Simulation summary

LDA (VWN) gives TaCoSi (space group P4̄2m, No. 111) a DOS within ~0.4 eV of EF of 0.439 states/eV per atom.